amorphous InGaZnO4 (cooled at 3 K/ps), O atom (bonded to 1 Ga and 2 Zn; 3.98 Å from the defect) at an O vacancy holding one H (charge +1; as H on metal; the missing O was bonded to 2 In and 1 Ga; nearest metals Ga at 1.8 Å, In at 2.0 Å, In at 2.4 Å, Zn at 3.2 Å and Zn at 3.3 Å) by r²SCAN (remark: not checked against measurements; a learned potential made the glass; without the cell's charged background, about 0.2 eV higher per unit of positive charge; with the core hole its sign may differ) => initial-state O 1s binding-energy shift (relative to its element's mean in the defect-free film) -0.48 eV, initial-state O 1s binding-energy shift (relative to the same atom without the defect) -0.04 eV